Computed values

amorphous Co68Al16P16 / r²SCAN (remark: a learned potential made the glass) / dens. 7.249 g cm⁻³ / average atomic coordination 12.1 / mean bond length ⟨d⟩ 2.513 Å / formation energy -0.181 eV per atom
Ge0.37As0.21Se0.42 glass / r2SCAN with HSE06's shift (remark: a learned potential made the glass) / RI at 1550 nm 3.409